Computed values

Cd3MnSe4 (space group Pmm2) was studied in HSE06, where its calculated Eg equals 1.8 eV.
WS (space group P-6m2) was studied in r²SCAN, where its volume per atom equals 14 Å3/atom.
ordered W0.5Mo0.5Al5 (space group P312) was studied in SevenNet-l3i5 (machine-learned potential) (remark: without LO-TO splitting), where its highest phonon wavenumber at q = 0 (without LO–TO splitting) equals 339 cm⁻¹.
ordered PdSi0.5Ge0.5 (space group P2_1) (-2% uniaxial deformation along [010]) was studied in GGA-PBEsol (remark: doubtful: it relaxed to a cell whose proportions differ from the given one's by over 8%), where its average DOS within approximately ±0.2 eV of the Fermi level equals 0.306 states/eV per atom, its strain-induced change in total energy equals 2.731 meV per atom and its uniaxial stress (+ tensile, − compressive) equals -2.982 GPa.